monoclinic C6H10CoO6 (C2/c) by HSE -> calculated minimum direct band gap 3.66 eV
MgS (P63mc) by HSE -> calculated minimum direct band gap 4.53 eV, calculated electronic band gap Eg with SOC included 4.51 eV
monoclinic AgCuCl4 (silver copper chloride) (C2/c) by r²SCAN+U+rVV10 -> calculated minimum direct band gap 0.58 eV
tetragonal Mg2TeSe (P4/mmm) by HSE -> calculated minimum direct band gap 1.67 eV, calculated electronic band gap Eg with SOC included 1.19 eV, calculated direct gap Eg,dir with spin-orbit coupling included 1.42 eV